First-principles data

crystal	space group	theory	result
KBa2USe5	Immm	HSE06	computed band-gap energy 1.6 eV
Sr2Cu2HfS5	C2/m	r2SCAN	pressure coefficient of the band gap dE_g/dP -37.1 meV/GPa; computed ∂E$_g$/∂(ln V) 2.31 eV; computed logarithmic volume derivative of the minimum direct bandgap 1.58 eV; bulk modulus under hydrostatic loading 62.2 GPa
In$_6$MgLa$_5$	Immm	r2SCAN	PDOS(E$_F$) of lanthanum 5d orbitals per eV per atom of La 0.81; PDOS(E$_F$) of lanthanum 4f orbitals per eV per atom of La 0.095; PDOS(E$_F$) of indium 5s orbitals per eV per atom of In 0.038; PDOS(E$_F$) of indium 5p orbitals per eV per atom of In 0.32
VYS$_4$	P$\bar{1}$	r2SCAN+rVV10 shifted to the HSE06 gap	n$_∞$ 2.59; ε$_∞$ 6.72; index of refraction at 589 nm 2.92; long-wavelength refractive-index anisotropy 0.266; optical birefringence at 589 nm 0.395; direct absorption onset at α = 1 μm⁻¹ 2.44 eV